With DFT-PBE, we obtain for TiWRu3Ni3 [Pmm2, no. 25] (+3% (100) biaxial strain) a distance from titanium to the furthest atom in its first coordination sphere of 2.793 angstrom and an out-of-plane strain ε⊥ for the (100) orientation of -3.838 %.

Calculations on Ti2NbN3 [Immm, no. 71] (ε_[100] = +0.75%, uniaxial) with DFT-PBE yield a distance from titanium to the furthest atom in its first coordination sphere of 2.155 angstrom and a mean ε_trans of -0.210 %.

With DFT-PBEsol, we obtain for ordered Ti5Ge2.5Si0.5 [Amm2, no. 38] a distance from titanium to the furthest atom in its first coordination sphere of 3.273 angstrom.

With DFT-r2SCAN, we obtain for BaHfTi2O7 [Imma, no. 74] a distance from titanium to the furthest atom in its first coordination sphere of 2.049 angstrom.

With DFT-PBEsol, we obtain for NbTi3Ge4 [Pmmm, no. 47] a distance from titanium to the furthest atom in its first coordination sphere of 3.003 angstrom.

Calculations on TiNbO4 [Pca21, no. 29] (-2.4% (100) biaxial strain) with DFT-PBE yield a distance from titanium to the furthest atom in its first coordination sphere of 2.164 angstrom and an out-of-plane strain ε⊥ for the (100) orientation of 2.788 %.

With DFT-r2SCAN, we obtain for Ti4CN3 [Cmmm, no. 65] a distance from titanium to the furthest atom in its first coordination sphere of 2.155 angstrom.

Calculations on Ti2GeSi3 [P2/c] (+3% biaxial strain in the (001) plane) with DFT-r2SCAN yield a distance from titanium to the furthest atom in its first coordination sphere of 3.282 angstrom and an out-of-plane strain ε⊥ for the (001) orientation of -1.073 %.

Calculations on TiWO5 [Pmn21, no. 31] with DFT-r2SCAN yield a distance from titanium to the furthest atom in its first coordination sphere of 1.704 angstrom.

With DFT-r2SCAN, we obtain for TiNbGe2 [Cmmm, no. 65] (at 5 GPa) a distance from titanium to the furthest atom in its first coordination sphere of 2.570 angstrom and a ΔV/V of -3.357 %.

With DFT-PBEsol, we obtain for Ti4Nb4C5 [Cm, no. 8] (+3.6% (001) biaxial strain) a distance from titanium to the furthest atom in its first coordination sphere of 2.217 angstrom and an out-of-plane strain ε⊥ for the (001) orientation of -2.643 %.

With DFT-PBE, we obtain for HfZrTi2O8 [C222] (+4.5% biaxial strain in the (001) plane) a distance from titanium to the furthest atom in its first coordination sphere of 2.034 angstrom and an out-of-plane strain ε⊥ for the (001) orientation of -5.219 %.

With DFT-PBE, we obtain for KLaTi2O6 [Pmm2] a distance from titanium to the furthest atom in its first coordination sphere of 2.166 angstrom.

With DFT-PBEsol, we obtain for TiVO4 [Cmmm, no. 65] (+1% (010) biaxial strain) a distance from titanium to the furthest atom in its first coordination sphere of 1.992 angstrom and an out-of-plane strain ε⊥ for the (010) orientation of -0.373 %.

Calculations on Ti2CuAl3 [Cm, no. 8] (-0.75% (010) biaxial strain) with DFT-r2SCAN yield a distance from titanium to the furthest atom in its first coordination sphere of 2.942 angstrom and an out-of-plane strain ε⊥ for the (010) orientation of 0.764 %.

With PBE+D3(BJ), we obtain for Ti2Cl3I3 [Amm2] (-1% uniaxial strain along [100]) a distance from titanium to the furthest atom in its first coordination sphere of 2.990 angstrom and a mean ε_trans of 0.174 %.

With DFT-PBEsol, we obtain for ordered Hf0.5Ti0.5O2 [C2/m, no. 12] (ε_[010] = -1.5%, uniaxial) a distance from titanium to the furthest atom in its first coordination sphere of 2.139 angstrom and a mean ε_trans of 0.497 %.

With DFT-PBEsol, we obtain for BaTiO3 [Amm2] a distance from titanium to the furthest atom in its first coordination sphere of 2.167 angstrom.

With DFT-PBEsol, we obtain for WTiO4 [Cmmm, no. 65] (ε_[001] = -0.5%, uniaxial) a distance from titanium to the furthest atom in its first coordination sphere of 1.995 angstrom and a mean ε_trans of 0.158 %.

With DFT-PBEsol, we obtain for TiRuNi2Si8 [Cmmm, no. 65] a distance from titanium to the furthest atom in its first coordination sphere of 2.561 angstrom.

With DFT-PBE, we obtain for TiPtSi2 [Pmn21, no. 31] (-1% (100) biaxial strain) a distance from titanium to the furthest atom in its first coordination sphere of 3.104 angstrom and an out-of-plane strain ε⊥ for the (100) orientation of 1.153 %.

With DFT-PBE, we obtain for TiPdSi2 [P21/m, no. 11] (+1.6% (100) biaxial strain) a distance from titanium to the furthest atom in its first coordination sphere of 2.792 angstrom and an out-of-plane strain ε⊥ for the (100) orientation of -1.641 %.

Calculations on HfTi2O6 [C222, no. 21] (at 2 GPa) with DFT-PBE yield a distance from titanium to the furthest atom in its first coordination sphere of 1.811 angstrom and a ΔV/V of -2.593 %.

With DFT-PBE, we obtain for TiO2 [Pnma, no. 62] (+2% (010) biaxial strain) a distance from titanium to the furthest atom in its first coordination sphere of 2.040 angstrom and an out-of-plane strain ε⊥ for the (010) orientation of -1.594 %.

With DFT-r2SCAN, we obtain for ZrTaTi6Si8 [Pmm2, no. 25] a distance from titanium to the furthest atom in its first coordination sphere of 3.060 angstrom.

With DFT-PBE, we obtain for Zr3Ti4N7 [Immm, no. 71] a distance from titanium to the furthest atom in its first coordination sphere of 2.219 angstrom.

Calculations on Ca2TiPtO6 [C2/m] (+0.5% biaxial strain in the (010) plane) with DFT-PBEsol yield a distance from titanium to the furthest atom in its first coordination sphere of 2.013 angstrom and an out-of-plane strain ε⊥ for the (010) orientation of -0.206 %.

With DFT-PBE, we obtain for Ti3CoPd2Ge3 [Amm2] (-1% uniaxial strain along [001]) a distance from titanium to the furthest atom in its first coordination sphere of 3.076 angstrom and a mean ε_trans of 0.359 %.

Calculations on TiTaO4 [Cmmm, no. 65] (ε_[010] = -2%, uniaxial) with DFT-PBE yield a distance from titanium to the furthest atom in its first coordination sphere of 2.023 angstrom and a mean ε_trans of 0.399 %.

Calculations on C54 TiSi2 (ε_[001] = -1%, uniaxial) with DFT-PBEsol yield a distance from titanium to the furthest atom in its first coordination sphere of 2.753 angstrom and a mean ε_trans of 0.150 %.

Calculations on ZrTiGe2 [Pmma] (-1% biaxial strain in the (001) plane) with DFT-PBEsol yield a distance from titanium to the furthest atom in its first coordination sphere of 3.138 angstrom and an out-of-plane strain ε⊥ for the (001) orientation of 1.147 %.

Calculations on TiTaMo4 [Amm2] (+2.4% uniaxial strain along [001]) with DFT-PBE yield a distance from titanium to the furthest atom in its first coordination sphere of 3.227 angstrom and a mean ε_trans of -0.766 %.